{"compound": "LaAg2Ca", "space_group": "Fm-3m", "method": "DFT-r2SCAN", "formation enthalpy [eV atom⁻¹]": -0.30}